Within HSE06, Sc2Pr2SrO7 [#4] (remark: 4f levels left out) is found to have a theoretical VBM–CBM gap of 5.58 eV.
LiAs3O8 [#14] was studied in r2SCAN+rVV10, where its theoretical VBM–CBM gap equals 1.92 eV.